DFT results

| Formula | Space group | Case | Functional | Remark | Substitution energy [eV] |
|---|---|---|---|---|---|
| orthorhombic AgPt₃La₂Ge₄ | #21 | Ga_Ge defect (site 3 of 3), 1 in 12 | r2SCAN | - | 0.03 |
| orthorhombic AlMnF₅ | #63 | Li_Mn defect, 1 in 6 | r2SCAN | - | 0.27 |
| tetragonal RhMo₂Ta₃ | #123 | W_Mo defect, 1 in 8 | SOGGA | - | 0.24 |
| cubic AuMn₃N | #221 | C_N defect, 1 in 8 | HSE06 | not the ground state | 1.30 |
| TiW2 | Fd-3m | Hf substituting for Ti, 1 in 8 | LDA | doubtful: it includes the strain energy of another functional's geometry | -0.60 |
| La2Ir4NiGe3 | P-4m2 | Pt substituting for Ir (site 2 of 3), 1 in 12 | PBEsol | - | -0.31 |
| tetragonal VNb₇ | #139 | Zr_V defect, 1 in 4 | HSE06 | - | 0.30 |
| Ca2Pd6Ga | C2/m | In substituting for Pd (11-fold site), 1 in 24 | PET-OMat-S (machine-learned potential) | - | -0.19 |
| In2GaAl3P6 | P3m1 | Hf substituting for In (site 1 of 2), 1 in 6 | HSE06 | doubtful: it includes the strain energy of another functional's geometry | 0.26 |
| BiB2O4F | P3_2 | boron-site zinc (next to 1 F and 3 O), 1-in-6 replacement | AM05 | doubtful: it includes the strain energy of another functional's geometry | 5.19 |
| AlB2-type YB₂ | #191 | Ta_Y defect, 1 in 8 | r2SCAN+D3(BJ)-ATM+SOC | - | -0.51 |
| cubic TlLi₃ | #225 | Ge_Tl defect, 1 in 8 | PET-MAD-S 1.6 (machine-learned potential) | - | -0.34 |
| ZrTiMoIr | F-43m | Mn substituting for Ti, 1 in 8 | r2SCAN | - | 1.15 |
| tetragonal ZnHg₄SeTe₄ | #82 | Cd_Hg defect, 1 in 12 | PBEsol | - | -0.51 |
| rhombohedral Sn₂In₃AgS₈ | #160 | Te_S defect (next to 1 Ag, 2 In and 1 Sn), 1 in 16 | r2SCAN | - | 0.76 |
| triclinic Na₂BSO₄F₃ | #2 | Mg_Na defect (next to 3 F and 3 O), 1 in 8 | r2SCAN | - | 3.15 |